First-principles data

When the point defect S(N) in β-silicon nitride (charge +1, on the N site with 3 Si at 1.73 Å, atom: N with 3 Si at 1.69 to 1.74 Å, 2.9 Å from the defect) is calculated with DFT-r2SCAN, the net Bader charge on N in the ground state is -2.31 e and the change in N Bader charge relative to the perfect crystal is 0.00 e.
We ran DFT-r2SCAN on an O atom (bonded to 2 Ga and 1 Zn; 2.91 Å from the defect) at an O vacancy holding two H (charge +2; as one H on metal and a hydroxyl; the missing O was bonded to 3 In and 1 Ga; nearest metals In at 2.1 Å, In at 2.2 Å, Ga at 2.3 Å, In at 2.4 Å and Ga at 3.4 Å) in InGaZnO4 in the amorphous phase (remark: such values missed their lab check; a learned potential made the glass) and found that its ¹⁷O QCC (C_Q) is 5.38 MHz and its electric-field-gradient (EFG) asymmetry η is 0.69.
When methanethiol adsorbed on amorphous Al2O3 with 7.2 OH per nm² (1.11 nm² cell, gas at 10 Pa) is calculated with transition-state theory on r2SCAN+rVV10 (remark: not checked against measurements; one patch of a glass that a learned potential made; the slab has a lower form), the log10 of the equilibrium site occupancy (fraction of sites) by the intact molecule at 250 °C, neglecting reactions is -5.6.
We ran RPBE//r2SCAN+rVV10 on the reaction PH3(g) + H* → PH2* + H2(g) (exchange with a surface group; the two bonds swap partners) at a surface Si atom on H-terminated Si(001)-(2×1) with one subsurface P atom directly below the reaction site (2.36 nm² surface cell) (remark: not checked against measurements) and found that its reactant adsorption energy (negative if bound) is 0.20 eV, its reaction energy from separated reactants to separated products is -0.03 eV, its reaction energy from separated reactants to adsorbed products, before desorption is -0.04 eV and its desorption energy of the volatile product is 0.00 eV.
We ran RPBE//rev-vdW-DF2 on the elementary step SiF2I2* → SiFI2* + F* on the Si-terminated (011) surface of MnP-type RhSi (axes b < a < c) (remark: the path may rise further; only an estimate, as no saddle converged; further bonds break past the saddle) and found that its transition-state energy relative to the gas-phase reactant is 0.59 eV.
When the etch reaction HfF4(s) + 4 HCOOH(g) → Hf(HCOO)4(g) + 4 HF(g) of periodic bulk crystal of HfF4 [C2/c] is calculated with r2SCAN+rVV10, the ΔE_rxn per atom removed (overall reaction) is 3.32 eV.
When the (Al(Si)–C(Si)) defect complex in low quartz (silica) (charge 0, spin 1/2, about C1 symmetry, nucleus: Al with 4 O at 1.70 to 1.84 Å, part of the defect, 3.62 Å from the atom with the most spin) is calculated with DD-PBE0 on HSE06 geometries, the e²qQ/h of ²⁷Al is 13.3 MHz and the N↑ − N↓ in the atom's Voronoi cell is 0.000 electrons.
When the reaction Ta(NH)Cl5* → Ta(HCl)NCl4* on N-terminated ε-TaN(10-11) is calculated with optB88-vdW//rev-vdW-DF2 (remark: this method puts whole depositions too far uphill), the reaction energy for separately adsorbed reactants and products is 1.13 eV.
We ran B3LYP-D4/C-PCM with no outer waters on the CH3O3S⁻ anion in water (singlet; ligand, in any protonation state: methanesulfonate) and found that its zero-point energy is 131.2 kJ mol⁻¹.
We ran TASK on r2SCAN+rVV10 geometries on Ta-doped 2H-WSe2 (P63/mmc) with 3.12% of W sites substituted (5.0×10²⁰ cm⁻³) (layered bulk crystal, periodic neutral dopants, pristine r2SCAN+rVV10 cell, no SOC) (remark: the same calculation in HSE06 missed its lab check; the sampled k-points may miss some valleys) and found that its hole Drude effective mass is 0.859 m_0 and its bare plasma frequency ωp is 0.899 eV.
When an O atom (bonded to 2 H, and to Cu of the surface) of intact adsorbed H2O on pristine Cu(111) (adsorption density 1.14 nm⁻²) is calculated with r2SCAN+rVV10, the O-H bond distance is 0.97 Å, the O–Cu bond length to the surface is 2.21 Å and the height relative to the topmost heavy atom of the surface before adsorption is 2.3 Å.
We ran RPBE//r2SCAN+rVV10 on the etch step (*Si)GeCl3 + Cl(g) → *Si• + GeCl4(g) (Cl• breaking the last Ge-Si back bond, from the Ge side; once the site has reacted with 2 Cl2; Ge in place of the reacting Si atom) on Si(100)-(2×1):Cl with one Cl on each dimer atom (1.18 nm² surface cell) (remark: r2SCAN+rVV10 missed its lab check on barriers; a lower path may exist; includes the strain of a crowded layer; semilocal DFT tends to lower or remove radicals' barriers) and found that its activation barrier relative to the adsorbed state is 0.47 eV.
When HCN adsorbed on the Rh(111) surface is calculated with rev-vdW-DF2 (remark: this method missed its lab check on binding energies), the harmonic Gibbs free energy of adsorption at 10 Pa and 200 °C is -0.31 eV, the harmonic Gibbs free energy of adsorption at 10 Pa and 300 °C is -0.06 eV and the harmonic Gibbs free energy of adsorption at 10 Pa and 400 °C is 0.19 eV.
We ran ωB97M-V without VV10//ωB97X-D3(BJ) on gaseous TiF(NMe2) (name: (dimethylamido)fluorotitanium) (remark: not checked against measurements) and found that its mean static electronic polarisability is 13.4 Å^3.
When gaseous GaHBr2 (name: dibromohydridogallium) is calculated with B2GP-PLYP-D3(BJ)//ωB97X-D3(BJ), the IE_v is 10.59 eV.
When the reaction SiH3N(CH3)2* → SiH2N(CH3)2* + H* on Si-terminated CoSi2(111) is calculated with RPBE//rev-vdW-DF2 (remark: the saddle is mainly another motion than the bond's breaking), the forward activation barrier from the adsorbed reactant is 0.50 eV and the transition-state energy relative to the gas-phase reactant is 0.57 eV.
We ran DFT-HSE06 on the Se vacancy in free-standing puckered monolayer GeSe (remark: such sites, shapes and spins missed their lab check) and found that its total magnetic moment (spin only) in charge state +2 is 0.0 μB, its total magnetic moment (spin only) in charge state +1 is 1 μB, its total magnetic moment (spin only) in charge state 0 is 0.0 μB, its total magnetic moment (spin only) in charge state -1 is 1 μB and its total magnetic moment (spin only) in charge state -2 is 0.0 μB.
We ran HSE06 on r2SCAN geometries on an O atom (neighbours Ga at 1.98 Å (which has 5 O), In at 2.18 Å (6 O), In at 2.24 Å (6 O), In at 2.45 Å (4 O); 3.63 Å from the defect) at an O vacancy holding one H (charge -1; as H on metal; the missing O was bonded to 3 In; nearest metals In at 1.7 Å, In at 1.9 Å, In at 2.4 Å, Ga at 3.4 Å and In at 3.4 Å) in amorphous In-Ga mixed oxide with a molar In-to-Ga ratio of 1:1 (remark: such values missed their lab check; a learned potential made the glass; metals trap two of the electrons, and in HSE06 such forms are almost never as stable as charge +1) and found that its ¹⁷O QCC (C_Q) is 2.40 MHz and its electric-field-gradient (EFG) asymmetry η is 0.11.
We ran ωB97M-V/SMD//B3LYP-D4 on the aqueous In(OH)2(H2O)-OIn(OH)2(H2O) + H3PO4 reaction (In–O cleavage, In2O3 cluster model) (3 additional explicit water molecules, 1 M etchant, pathway in which the metal first binds the incoming group) (remark: this method missed its lab check; includes the metal's uptake of water; the metal may hold too few waters; forms with a further bridge, which can be much lower, were left out) and found that its electronic energy of the third intermediate relative to the separated reactants (with the bond whole and a new group other than water on the metal) is -187.8 kJ/mol, its electronic energy of TS4 (In–O bond cleavage) relative to the separated reactants is -157.0 kJ mol⁻¹ and its electronic energy of the exit-channel complex relative to the separated-reactant asymptote is -163.1 kJ mol⁻¹.
We ran r2SCAN with HSE06 band edges on Sn on Pb's site in tetragonal PbTiO3 [P4mm] (remark: the host's gap is unsure) and found that its (2+/0) charge transition level above the VBM is 1.04 eV and its (2+/0) charge transition level below the CBM is 2.02 eV.
We ran transition-state theory with Eckart tunneling on PW6B95-D3(BJ)//ωB97X-D3(BJ) (ωB97X-V for some structures) on the gas-phase oxidative addition MoCp(CO)(NO) + CH3OH → MoH(CH3O)Cp(CO)(NO) (remark: the same calculation in ωB97M-V missed its lab check on rates; may be far slower at low pressure) and found that its log10 k at 100 °C (high-pressure limit, k in cm³ molecule⁻¹ s⁻¹) is -15.1, its log10 k at 200 °C (high-pressure limit, k in cm³ molecule⁻¹ s⁻¹) is -15.1, its log10 k at 300 °C (high-pressure limit, k in cm³ molecule⁻¹ s⁻¹) is -15.0 and its log10 k at 400 °C (high-pressure limit, k in cm³ molecule⁻¹ s⁻¹) is -14.9.
When the aqueous half-reaction [AsO(OH)3] + 2 e⁻ ⇌ [AsO2(OH)]²⁻ + H2O is calculated with DLPNO-CCSD(T)/CBS//B3LYP-D4 plus ωB97M-V/SMD solvation with no outer waters and a literature proton hydration energy (remark: the same calculation in ωB97M-V/SMD missed its lab check; the method's mean absolute error on like measurements is 0.29 V), the standard reduction potential E° versus the standard hydrogen electrode is -0.46 V.
When interstitial H next to interstitial H in monoclinic ZrO2 [P21/c] (charge -1, spin 1/2, about C1 symmetry, nucleus: Zr with 7 O at 2.06 to 2.28 Å, 3.32 Å from the atom with the most spin) is calculated with DD-PBE0 on HSE06 geometries (remark: hardly checked against measurements for such a metal; this charge is never the stable one; much of the isotropic part may be the PAW potential's error; the isotropic part is numerically unsure by about 3 MHz; the orbital term is left out, and may be large; the isotropic part lacks core polarization), the isotropic hyperfine parameter a for zirconium-91 is 7.21 MHz.
When the reaction H2* + O* → OH* + H* on Ru(10-15) is calculated with rev-vdW-DF2 (remark: this method missed its lab check), the Ea relative to separately adsorbed reactants is 0.91 eV.
When an O atom (bonded to 1 In and 2 Ga; 3.20 Å from the defect) at an O vacancy (charge 0; the missing O was bonded to 3 Ga; nearest metals Ga at 1.5 Å, Ga at 1.7 Å, Ga at 2.3 Å, Ga at 3.1 Å and Zn at 3.1 Å) in amorphous phase of In-Ga-Zn-O with 1:4:1 cation stoichiometry is calculated with DFT-r2SCAN (remark: not checked against measurements; a learned potential made the glass; with the core hole its sign may differ), the ΔEB(O 1s, initial state) with respect to the pristine-film O average is 0.23 eV and the initial-state contribution to the O 1s binding energy shift, referenced to the same atom with no defect present is -0.25 eV.
When substitutional B on a threefold-coordinated Si site with three C neighbors near the 4H-SiC/SiO2 interface (polar faces) (0.8 Å deep in 4H-SiC, interface 1, Si-face (0001) 4H-SiC/SiO2) is calculated with DFT-HSE06 (remark: one site in one model; one charge is only metastable; this method missed its lab check), the ε(0/-1) − E_VBM, 4H-SiC is 3.23 eV and the ε(-1/-2) − E_VBM, 4H-SiC is 3.83 eV.
We ran PBEsol (partly with r2SCAN force constants) + T-matrix and Boltzmann transport on the point defect Cr(i) in zinc blende boron phosphide [F-43m] (N_defect = 1E+20 cm-3, zero defect charge) (remark: the same calculation in r2SCAN missed its lab check; from a small supercell, whose images affect the defect strongly) and found that its phonon thermal conductivity degradation (T = 300 K) is 63 % and its defect-induced thermal resistivity at room temperature is 3.5 m K/kW.
We ran a collision-limit estimate on r2SCAN-D4//PBE0-D3(BJ) on the gas-phase reaction YCl2(NEtMe) → YCl2 + NEtMe (remark: not checked against measurements) and found that its common logarithm of an upper bound on the high-pressure-limit rate constant in s⁻¹ at 200 °C is -19.0, its common logarithm of an upper bound on the high-pressure-limit rate constant in s⁻¹ at 300 °C is -12.3 and its common logarithm of an upper bound on the high-pressure-limit rate constant in s⁻¹ at 400 °C is -7.6.
When an O atom (bonded to 2 In and 1 Ga; 3.64 Å from the defect) at interstitial H (charge +1; as a hydroxyl; nearest metals Ga at 2.4 Å, In at 2.5 Å, Ga at 2.5 Å, In at 2.6 Å and In at 3.3 Å) in amorphous In-Ga mixed oxide with a molar In-to-Ga ratio of 3:1 is calculated with HSE06 on r2SCAN geometries (remark: such values missed their lab check; a learned potential made the glass), the ¹⁷O QCC (C_Q) is 6.52 MHz.
When Ni2HfGa [Fm-3m] (after r2SCAN structural relaxation) is calculated with r2SCAN + Boltzmann transport with a constant mean free path (remark: this method missed its lab check; the mean Hall coefficient's sign depends on the scattering that is assumed; the bands' parts of the mean Hall coefficient nearly cancel, so unequal scattering could change even its sign), the ordinary RH (295 K, B → 0) is -0.027 ×10⁻¹⁰ m³/C.
We ran r2SCAN+rVV10 on wurtzite GaN with Mg on 16.7% of the cation sites and Si on 16.7% of the cation sites ((0001) film at +2% biaxial strain, one quasi-random Ga32Mg8Si8N48 cell) (remark: this method missed its lab check) and found that its high-frequency relative permittivity ε∞ perpendicular to c is 5.16 and its ion-clamped dielectric constant parallel to c is 5.21.
When F/NiSi(111) adlayer system with atomic F on the mixed Ni/Si termination (surface cell area 1.16 nm²) is calculated with rev-vdW-DF2 (remark: not checked against measurements; the surface itself rearranges; at best metastable in rev-vdW-DF2; lies above a mixture of thinner and denser layers in rev-vdW-DF2; may be far too high, as forms that rebuild the surface were set aside), the average formation energy per adsorbate with respect to F2 gas, 13.0 adsorbates/nm² is -3.71 eV.